Computed values

At the DFT-PBEsol level, LaIr2In2 in I4/mmm shows a density of states N(E) averaged over approximately E_F ± 0.2 eV of 0.544 states/eV per atom, a c11 of 126.8 GPa, a c12 of 108.5 GPa, a c13 of 100.3 GPa, a c33 of 170.6 GPa and a c44 of -1.29 GPa.

At the DFT-HSE06 level, Au3Cu in P4/mmm shows a density of states N(E) averaged over approximately E_F ± 0.2 eV of 0.230 states/eV per atom and a mean magnitude of the group velocity on the Fermi surface of 12.14 10⁵ m/s.

At the DFT-HSE06 level, HfTiZnIn in P4mm (+2.4% (001) biaxial strain) shows a density of states N(E) averaged over approximately E_F ± 0.2 eV of 0.686 states/eV per atom, a mean magnitude of the group velocity on the Fermi surface of 3.182 10⁵ m/s, a strain-induced change in total energy of 5.306 meV per atom and an average in-plane stress (tensile positive) of 1.556 GPa.

At the HSE12 level, Ta3ZrW2 in P4/mmm (at the lattice parameters of Ta3NbW2) shows a density of states N(E) averaged over approximately E_F ± 0.2 eV of 0.701 states/eV per atom.

According to AM05, D0a TiCu3 has a density of states N(E) averaged over approximately E_F ± 0.2 eV of 0.668 states/eV per atom.

According to DFT-HSE06, Ga2SbS4 in I4/m (+2.4% biaxial strain parallel to (001), zero out-of-plane strain) (remark: doubtful: a missing or small moment may come from starting with too little spin, or none) has a density of states N(E) averaged over approximately E_F ± 0.2 eV of 0.694 states/eV per atom.

At the SCAN+rVV10 level, Ta4Cr3 in P6/mmm shows a density of states N(E) averaged over approximately E_F ± 0.2 eV of 0.723 states/eV per atom.

At the MS1 level, Ni7Ge in Fm-3m shows a density of states N(E) averaged over approximately E_F ± 0.2 eV of 0.779 states/eV per atom, a spin polarization near E_F of -59.42 % and a largest local magnetic moment (spin contribution) of 0.931 μ_B.